First-principles data

Ir2YB2 (Fddd, no. 70) by r²SCAN => main component Vzz of the EFG tensor at Y 9.33 ×10²¹ V/m², η of the EFG at Y 0.05, main component Vzz of the EFG tensor at B 1.44 ×10²¹ V/m², η of the EFG at B 0.91, magnitude of the B quadrupole coupling constant 1.42 MHz, position of the highest-frequency peak in the boron NQR spectrum 0.799 MHz
Ba6As2PN (P21/c, no. 14) by r2SCAN+rVV10 => main component Vzz of the EFG tensor at As -3.59 ×10²¹ V/m², η of the EFG at As 0.26, magnitude of the As quadrupole coupling constant 27.0 MHz, position of the highest-frequency peak in the arsenic NQR spectrum 13.7 MHz, main component Vzz of the EFG tensor at P 1.92 ×10²¹ V/m², η of the EFG at P 0.31